rock salt MgO, Zr on the Mg site, charge +1, spin 1/2, about D4h symmetry, nucleus: O with 5 Mg at 2.06 to 2.14 Å and 1 Zr at 2.18 Å, 2.18 Å from the atom with the most spin, mean of 4 alike | r2SCAN on HSE06 geometries | CQ(¹⁷O) -0.90 MHz | spin-up minus spin-down electron count in the atom's Voronoi cell 0.061 electrons
monoclinic ZrO2 (P21/c), Mn on Zr's site, charge -1, spin 2, about C1 symmetry, nucleus: O with 3 Zr at 2.09 to 2.19 Å and 1 Mn at 2.28 Å, 2.28 Å from the atom with the most spin | hybrid DFT (HSE06) | ¹⁷O A-tensor eigenvalue of smallest magnitude -8.88 MHz | principal component of A(¹⁷O) with the second-largest magnitude -8.94 MHz | largest-magnitude principal value of the ¹⁷O hyperfine tensor -14.3 MHz | core correction A1c to the ¹⁷O Fermi-contact hyperfine coupling 1.09 MHz